Computed values

triclinic C17H12BrNO in P-1 by r²SCAN+rVV10 => per-atom electron population of the occupied N(2p) states 3.7, mean energy of the filled nitrogen 2p states measured from the valence band edge -6.17 eV, per-atom electron population of the occupied Br(4p) states 5.0, mean energy of the filled bromine 4p states measured from the valence band edge -2.51 eV
triclinic C14H18N4O4S2 in P-1 by r²SCAN+rVV10 => hole eff. mass (10° from bc-plane normal) 14 m₀, hole mass along an axis tilted 17° from [011] 42 m₀
orthorhombic Pd-Ga compound Pd5Ga3 in Cmmm by DFT-r2SCAN => Fermi-level DOS projected onto Pd 4d orbitals (per eV per Pd atom) 0.26, Fermi-level DOS projected onto Ga 4s orbitals (per eV per Ga atom) 0.048, Fermi-level DOS projected onto Ga 4p orbitals (per eV per Ga atom) 0.34
orthorhombic nickel tin selenide NiSnSe4 in Imma by DFT-r2SCAN => worst-axis resistivity scaling figure of merit ρ0 × λ 244 ×10⁻¹⁶ Ω m²
orthorhombic magnesium tantalum nitride Mg2TaN3 in Cmc2_1 by DFT-r2SCAN => C44 74.3 GPa, C55 73.0 GPa, C66 56.3 GPa
monoclinic Rb2NpCl4F2 in C2/m by r²SCAN+rVV10 shifted to the HSE06 gap => optical absorption edge at 1 μm⁻¹ (direct transitions only) 3.91 eV, calculated onset energy in excess of the band gap Eg 0.15 eV, optical absorption edge at 10 μm⁻¹ (direct transitions only) 6.33 eV, optical absorption coefficient for vertical transitions at a wavelength of 589 nm 0.00 per μm, ideal solar cell efficiency for a 0.5 μm thick absorber with direct absorption only 0.1 %
orthorhombic SrSb2Se4 in Cmcm by r²SCAN+rVV10 => E_f -0.84 eV per atom
tetragonal magnesium indium sulfide MgIn2S4 in P4_122 by DFT-r2SCAN => ab-plane hole mass 1.0 m₀, mh* along c 1.7 m₀
Sr3Cu2Al9 in Immm by DFT-r2SCAN => compression modulus 59 GPa
Tl2MoI4Cl2 in P-1 by r²SCAN+U+rVV10 => E above hull 67 meV atom⁻¹, mass density 5.94 g cm⁻³, DFT+SOC formation energy -0.679 eV per atom
monoclinic C6H16Cl2GeP2 in C2/c by r²SCAN+rVV10 => mh* (∥ b) 4.1 m₀, hole eff. mass (8° from bc-plane normal) 6.5 m₀, hole eff. mass (8° from c) 20 m₀
monoclinic indium zirconium sulfide InZr5S8 in C2/m by DFT-r2SCAN => C44 29.8 GPa, C55 27.6 GPa, C66 34.7 GPa, C15 1.8 GPa, C25 2.7 GPa, C35 11.3 GPa
monoclinic Ni-Rh-Zn compound Ni6RhZn2 in C2/m by DFT-r2SCAN => saturation magnetization 0.41 T, spin polarization P at the Fermi energy -49 %
tetragonal Mo-Co-Ni compound MoCoNi2 in I-4m2 by DFT-r2SCAN => Fermi-level DOS projected onto Mo 4d orbitals (per eV per Mo atom) 0.84, Fermi-level DOS projected onto Co 3d orbitals (per eV per Co atom) 0.51, Fermi-level DOS projected onto Ni 3d orbitals (per eV per Ni atom) 0.50
rhombohedral barium indium molybdenum oxide Ba2InMoO6 in R-3m by DFT-HSE06 => largest unsigned sphere-projected magnetic moment among molybdenum sites 0.54 μ_B
monoclinic cesium chromium telluride CsCr5Te8 in C2/m by r²SCAN+rVV10 => per-atom electron population of the occupied Te(5p) states 4.5, band center ε_5p − EF of occupied Te states -2.93 eV
rhombohedral lanthanum gadolinium oxide LaGdO2 in R-3m by DFT-r2SCAN => abs. cross section per particle volume (small sphere in water, 400–700 nm) 52 μm²/μm³, abs. cross section per particle volume (small sphere in water, 700–1350 nm) 4.6 μm²/μm³
cubic francium rubidium zinc fluoride Fr2RbZnF6 in Fm-3m by DFT-r2SCAN => per-atom electron population of the occupied Rb(4p) states 5.9, band center ε_4p − EF of occupied Rb states -7.89 eV, per-atom electron population of the occupied Zn(3d) states 9.7, band center ε_3d − EF of occupied Zn states -4.56 eV, per-atom electron population of the occupied F(2p) states 5.7, band center ε_2p − EF of occupied F states -1.71 eV
Tl2PbCuF6 in P-1 by r²SCAN+U => magnetic moment 0.00 μB/atom
La3Mg3Ir2In in P-62m by DFT-r2SCAN => plasma energy ħω_p 2.95 eV, rms Fermi velocity ⟨v_F²⟩^(1/2) 3.45 ×10⁵ m/s, ρ·λ 21.6 ×10⁻¹⁶ Ω m², lowest plasma frequency ωp 2.21 eV, largest principal plasma frequency 4.04 eV, best-axis ρλ 12.0 ×10⁻¹⁶ Ω m²
Ca4Ag2Zn in R-3m by DFT-r2SCAN => average Bader volume of Ca 17.3 Å3, average Bader volume of Ag 47.5 Å3, average Bader volume of Zn 32.6 Å3
orthorhombic Au-In-Sn compound Au3In2Sn in Immm by DFT-r2SCAN => EFG tensor eigenvalue Vzz for In 1.18 ×10²¹ V/m², EFG asymmetry parameter η at the In site 0.89, magnitude of e²qQ/h at the In site 22.0 MHz, highest ν_NQR(In) 3.41 MHz, EFG tensor eigenvalue Vzz for Sn -2.89 ×10²¹ V/m², EFG asymmetry parameter η at the Sn site 0.91
Li2BeBr4 in I-42m by r²SCAN+rVV10 => per-atom electron population of the occupied Br(4p) states 5.5, mean energy of the filled bromine 4p states measured from the valence band edge -1.25 eV
tetragonal calcium rhodium platinum germanide Ca2Rh3PtGe4 in P-4m2 by DFT-r2SCAN => Fermi-level density of states g(EF) in the presence of SOC 0.57 per eV per atom